Computed values

Mg6Pt5Au (Cmmm) by r2SCAN meta-GGA → N(EF) with SOC 0.23 per eV per atom
Hg2In3NiY3 (P-62m) by r2SCAN meta-GGA → N(EF) with SOC 0.41 per eV per atom
Bi3Sn (R-3m) by r2SCAN+rVV10 → N(EF) with SOC 0.47 per eV per atom
GeSnV6 (Pm-3) by r2SCAN meta-GGA → N(EF) with SOC 1.30 per eV per atom
Al5PbRa5 (P-6m2) by r2SCAN meta-GGA → N(EF) with SOC 0.38 per eV per atom
CaHfPd6 (P4/mmm) by r2SCAN meta-GGA → N(EF) with SOC 0.42 per eV per atom
Au6CrZn2 (P-1) by r2SCAN meta-GGA → N(EF) with SOC 0.30 per eV per atom
CuPtSi2Y (I-4m2) by r2SCAN meta-GGA → N(EF) with SOC 0.32 per eV per atom, spin-orbit-corrected cohesive energy E_coh 5.38 eV/atom
Ti6VIr5 (Immm) by r2SCAN meta-GGA → N(EF) with SOC 0.45 per eV per atom, spin-orbit-corrected cohesive energy E_coh 6.24 eV/atom
AuSn4Te5 (I4/mmm) by r2SCAN+rVV10 → N(EF) with SOC 0.34 per eV per atom
Hf2ZrNi9 (P4/mmm) by r2SCAN meta-GGA → N(EF) with SOC 0.15 per eV per atom, spin-orbit-corrected cohesive energy E_coh 5.34 eV/atom
Ba2BiO5Zn (Cmc21) by r2SCAN meta-GGA → N(EF) with SOC 0.16 per eV per atom
FeSn3 (Cmce) by r2SCAN meta-GGA → N(EF) with SOC 0.41 per eV per atom
CuIr3Zn4 (I4/mmm) by r2SCAN meta-GGA → N(EF) with SOC 0.36 per eV per atom, spin-orbit-corrected cohesive energy E_coh 3.81 eV/atom
Mg6AuGa (I4/mmm) by r2SCAN meta-GGA → N(EF) with SOC 0.34 per eV per atom
AuIn12La4 (Im-3m) by r2SCAN meta-GGA → N(EF) with SOC 0.44 per eV per atom
AuBaIn2 (Cmcm) by r2SCAN meta-GGA → N(EF) with SOC 0.46 per eV per atom
Ca2Ge3PPt4 (P-4m2) by r2SCAN meta-GGA → N(EF) with SOC 0.45 per eV per atom
La2SnY (P4/mmm) by r2SCAN meta-GGA → N(EF) with SOC 1.03 per eV per atom
Y2Sc3Sn2 (C2/m) by r2SCAN meta-GGA → N(EF) with SOC 0.62 per eV per atom
HfTi2Ni9 (P4/mmm) by r2SCAN meta-GGA → N(EF) with SOC 0.16 per eV per atom, spin-orbit-corrected cohesive energy E_coh 5.15 eV/atom
GaIr3La3 (Cmcm) by r2SCAN meta-GGA → N(EF) with SOC 0.49 per eV per atom
InNdPt (P-62m) by r2SCAN meta-GGA → N(EF) with SOC 0.75 per eV per atom
AuGa3Ge4Sr2 (P-4m2) by r2SCAN meta-GGA → N(EF) with SOC 0.24 per eV per atom